DFT results

Q: What does DFT-PBEsol give for Cu3Ni [R-3m] (-2% biaxial strain in the (0001) plane)?
A: The lattice constant a is 2.445 Å, the lattice constant c is 24.92 Å, the density is 9.624 g/cm³, the mean distance to the nearest neighbour is 2.445 Å, the shortest distance from Ni to its first shell of neighbours is 2.445 Å and the longest distance from Ni to its first shell of neighbours is 2.487 Å.

Q: What does PBE+D3(BJ) give for TlLiOS [P4/nmm]?
A: The lowest optical phonon at the zone centre (negative if imaginary) is -96.85 cm⁻¹.